Computed values

Formula; Symmetry; Functional; Result
Ba5Bi6Sr5; Amm2; r²SCAN+rVV10; "NN Sr–Bi separation 3.37 Å; NN Ba–Bi separation 3.44 Å"
Ag2EuGeSe4; I222; r²SCAN+rVV10; "NN Ge–Se separation 2.36 Å; NN Ag–Se separation 2.60 Å; NN Eu–Se separation 3.21 Å"
LaNd3Rb4Se8; R-3m; r²SCAN+rVV10; "NN Nd–Se separation 2.98 Å; NN La–Se separation 3.01 Å; NN Rb–Se separation 3.42 Å"
C2SbSc4Te; P-6m2; r²SCAN; "NN Sc–C separation 2.33 Å; NN Sc–Te separation 2.97 Å; NN Sc–Sb separation 3.06 Å"
Al3CuRh2; P4/mmm; r²SCAN; "NN Cu–Al separation 2.57 Å; NN Rh–Al separation 2.57 Å"
MnCuSb; F-43m; r²SCAN; "NN Cu–Sb separation 2.64 Å; NN Mn–Cu separation 2.64 Å"
KRhVS3; P21/m; r²SCAN; "NN V–S separation 2.34 Å; NN Rh–S separation 2.36 Å; NN K–S separation 3.15 Å"
Hf4RhRu3; I4/mmm; r²SCAN; "NN Hf–Ru separation 2.80 Å; NN Hf–Rh separation 2.81 Å"
CoAl3; P42/mnm; r²SCAN; NN Co–Al separation 2.34 Å
Cl6PuRbSc; P-31c; r²SCAN+U; "NN Sc–Cl separation 2.52 Å; NN Pu–Cl separation 2.84 Å; NN Rb–Cl separation 3.30 Å"
Rb3Cu2MgCl9; P-3m1; r²SCAN; "NN Cu–Cl separation 2.43 Å; NN Mg–Cl separation 2.50 Å; NN Rb–Cl separation 3.46 Å"
BaInPd; C2/m; r²SCAN; "NN Pd–In separation 2.71 Å; NN Ba–Pd separation 3.07 Å"
RbHgF2; Pm; r²SCAN; "NN Hg–F separation 2.10 Å; NN Rb–F separation 2.69 Å"
AgCaF6Fe; P42nm; r²SCAN+U; "NN Fe–F separation 1.94 Å; NN Ca–F separation 2.24 Å; NN Ag–F separation 2.36 Å"
Ga2IrMg; Cmcm; r²SCAN; "NN Ir–Ga separation 2.54 Å; NN Mg–Ir separation 2.68 Å"
CrN4Na2P; I-4; r²SCAN; "NN P–N separation 1.64 Å; NN Cr–N separation 1.78 Å; NN Na–N separation 2.43 Å"
Y(HSeO3)(SeO3)·2H2O; P212121; r²SCAN+rVV10; "NN H–O separation 0.97 Å; NN Se–O separation 1.68 Å; NN Y–O separation 2.27 Å"
Cs2NaPuF6; Fm-3m; r²SCAN; "NN Pu–F separation 2.28 Å; NN Na–F separation 2.31 Å; NN Cs–F separation 3.25 Å"
NbRh2Ti3; P4/mmm; r²SCAN; "NN Ti–Rh separation 2.66 Å; NN Ti–Nb separation 2.78 Å"
YAm4O9; Imm2; r²SCAN; "NN Y–O separation 2.22 Å; NN Am–O separation 2.23 Å"
LaLiNpO5; C2/c; r²SCAN; "NN Li–O separation 1.96 Å; NN Np–O separation 1.98 Å; NN La–O separation 2.36 Å"
SnY2; Pnma; r²SCAN; NN Y–Sn separation 3.15 Å
As2Ge3P; C2/m; r²SCAN+rVV10; "NN Ge–P separation 2.37 Å; NN Ge–As separation 2.44 Å"
AcCdSi; Imma; r²SCAN; "shortest Si–Si bond length 2.43 Å; NN Cd–Si separation 2.69 Å; NN Ac–Si separation 3.36 Å"
C12H14CoF2N2O8; C2/m; r²SCAN+rVV10; "NN H–O separation 0.98 Å; NN H–C separation 1.08 Å; NN C–O separation 1.26 Å; NN C–F separation 1.33 Å; NN N–C separation 1.33 Å; shortest C–C bond length 1.38 Å"
Cl6CrH8N2; Fm-3m; r²SCAN+U+rVV10; "NN N–H separation 1.02 Å; NN Cr–Cl separation 2.30 Å"
W2Mo8Cr; C2/m; r²SCAN; "NN Mo–Cr separation 2.69 Å; shortest Mo–Mo bond length 2.70 Å; shortest W–W bond length 2.72 Å"
Ir2Ni3Rh3; C2/m; r²SCAN; "shortest Ni–Ni bond length 2.53 Å; NN Ni–Ir separation 2.57 Å; NN Rh–Ir separation 2.60 Å; NN Ni–Rh separation 2.61 Å"
Ba10CuO20Ru4; I4/m; r²SCAN; "NN Ru–O separation 1.92 Å; NN Cu–O separation 1.99 Å; NN Ba–O separation 2.68 Å"
Hf2RuSi2; Immm; r²SCAN; "NN Ru–Si separation 2.38 Å; NN Hf–Si separation 2.78 Å"
C4H2N2O2STl2; P21/c; r²SCAN+rVV10; "NN N–H separation 1.03 Å; NN C–H separation 1.08 Å; NN C–O separation 1.26 Å; NN C–N separation 1.32 Å; NN C–S separation 1.73 Å; NN Tl–O separation 2.76 Å"
C15H9Br3N2O4S; P-1; r²SCAN+rVV10; "NN H–O separation 1.01 Å; NN H–N separation 1.02 Å; NN C–H separation 1.08 Å; NN C–O separation 1.24 Å; shortest C–C bond length 1.37 Å; NN O–S separation 1.44 Å"